First-principles data

According to HSE06 with spin-orbit coupling, CdInAsS in R3m, rhombohedral has a calculated energy band gap of 0.7 eV. At the HSE06 level, KAg2TaS4 in Ama2, orthorhombic shows a calculated energy band gap of 3.0 eV. At the r²SCAN+rVV10 level, Cs3As11 in P1, triclinic (no spin) shows a calculated energy band gap of 1.6 eV. At the HSE06 with spin-orbit coupling level, Tl2HgGeTe4 in I-42m, tetragonal shows a calculated energy band gap of 0.3 eV. According to r²SCANh, Cu2In2SiS6 in Cc has a calculated energy band gap of 1.5 eV. According to r²SCANh, Pb2YF7 in P1, triclinic has a calculated energy band gap of 5.7 eV. At the HSE06 level, LiTaO2F2 in I-4m2, tetragonal shows a calculated energy band gap of 4.0 eV. At the HSE06 level, RbLuHf2O6 in P-3m1, trigonal shows a calculated energy band gap of 5.3 eV. At the r2SCAN level, SrReO3 in Pm-3m, cubic shows a calculated energy band gap of 1.3 eV. According to HSE06, Tl2TiS3 in P21/m, monoclinic has a calculated energy band gap of 1.0 eV. At the r²SCAN+D4 level, ZrIBr in R3m, rhombohedral shows a calculated energy band gap of 0.8 eV. According to r2SCAN, Ra2OsO5 in P4/mmm, tetragonal has a calculated energy band gap of 0.1 eV. According to r2SCAN, Hf2Ni2P in Cmcm, orthorhombic has a calculated energy band gap of 0.0 eV. At the r2SCAN level, Fe2ZnGaAl4 in Cmmm, orthorhombic shows a calculated energy band gap of 0.1 eV. According to r²SCAN+U, Fe3O4 in I41/amd, tetragonal has a calculated energy band gap of 0.2 eV. At the r2SCAN level, Li3Bi in P63/m, hexagonal shows a calculated energy band gap of 0.3 eV. Measurements on Li3Bi (Fm-3m) find a band gap of 0.7 eV (thermal gap). At the PBE0 level, Cs2NaLuCl6 double perovskite shows a calculated energy band gap of 7.5 eV. At the HSE06 level, K3NaPd2As4 in Pmmn shows a calculated energy band gap of 1.4 eV. At the LDA level, Th7Hg3 in P63mc, hexagonal shows a calculated energy band gap of 0.0 eV. At the r2SCAN level, Tl2AgScF6 in P-4m2, tetragonal shows a calculated energy band gap of 2.4 eV. At the HSE06 level, HgF2 in I41/amd, tetragonal shows a calculated energy band gap of 2.8 eV. According to HSE06, Ca2CuFeN2 in P42/mcm, tetragonal has a calculated energy band gap of 0.3 eV. At the HSE06 level, LaSBr in P63mc shows a calculated energy band gap of 4.4 eV. At the HSE06 level, CdPoO3 in Cc shows a calculated energy band gap of 3.7 eV.